DFT results

Crystal, Space group, Functional, Elastic constant C33 [GPa], Elastic constant C44 [GPa], Poisson's ratio (Hill average), Longitudinal speed of sound in a polycrystal [km/s], Transverse speed of sound in a polycrystal [km/s], Elastic Debye temperature [K]
Al2Ru5TiW2, "P4/mmm, #123", DFT-PBEsol, 380.3, 137.4, 0.296, 6.039, 3.249, 448.9
Cd3S4Sn, "P4/mmm, #123", DFT-PBEsol, 144.4, 28.42, 0.312, 4.518, 2.363, 286.8
LiAgAl2Se4, I-4, DFT (LDA), 64.63, 24.13, 0.351, 4.170, 1.997, 235.0
AgCu2I4, I-4, DFT-PBEsol, 30.91, 12.88, 0.316, 2.401, 1.245, 132.7
Ta4VW, "P4/mmm, #123", DFT-PBEsol, 318.6, 61.17, 0.365, 4.370, 2.013, 264.9
F6LiRhSr, "P312, #149", DFT-PBEsol, 85.52, 36.67, 0.330, 4.666, 2.351, 327.5
As4Cd2PbSn, "I-42m, #121", DFT-PBEsol, 68.34, 27.39, 0.331, 3.566, 1.791, 195.4
BaPt2Zn4, I4/mmm, DFT-PBEsol, 260.7, 33.90, 0.331, 3.926, 1.974, 256.1
Al4Cu2Rh, "I4/mmm, #139", DFT-PBEsol, 165.7, 101.1, 0.296, 6.315, 3.397, 464.3
AgAuTeY2, "P-6m2, #187", DFT-PBEsol, 86.21, 7.47, 0.429, 3.330, 1.173, 134.6
Ag2Cl6PbSr, "R-3, #148", DFT-PBEsol, 34.33, 9.14, 0.368, 2.838, 1.298, 143.1
KSb3Zn4, "P4/mmm, #123", DFT-HSE06, 39.20, 3.92, 0.358, 2.728, 1.282, 143.4
BiF6Na, "R-3, #148", DFT-PBEsol, 22.32, 14.11, 0.134, 1.964, 1.278, 163.8
P3Ta2, "P-6m2, #187", DFT-HSE06, 444.8, 108.6, 0.264, 5.554, 3.145, 407.6
AsCsGaH, "P3m1, #156", DFT-PBEsol, 43.92, 23.18, 0.239, 3.590, 2.102, 241.2
Al2LaPt2Zn, "P-3m1, #164", DFT-PBEsol, 128.2, 25.82, 0.368, 4.024, 1.840, 233.1